Calculated properties

Nb6WAl (Pm-3); DFT (PBEsol); Poisson's ratio (Hill): 0.326; aggregate compressional wave velocity V_P: 5.616 km/s; transverse sound velocity v_t of the polycrystalline aggregate: 2.854 km/s; elastic-constant Debye temperature T_D: 369.5 K